Computed values

| compound | symmetry | system | functional | result |
|---|---|---|---|---|
| KSrGeNbO6 | F-43m | - | r2SCAN meta-GGA | formation energy from the elements -2.61 eV atom⁻¹ |
| CaPt2AuB | Pmm2, orthorhombic | - | r2SCAN meta-GGA | formation energy from the elements -0.64 eV atom⁻¹ |
| CdZnAs4 | F222, orthorhombic | temperature: 900, bands: hse06, carriers: holes, doping: 19 | strained cells' levels (r2SCAN, without spin-orbit coupling) | hole deformation potential Ξ_h 0.7 eV |
| Sc2BC2 | I4/mmm, tetragonal | spin-orbit: if heavy | isotropic Eliashberg theory in r2SCAN | T_c from the isotropic Eliashberg equations using r2SCAN with any SOC correction applied 0.0 K |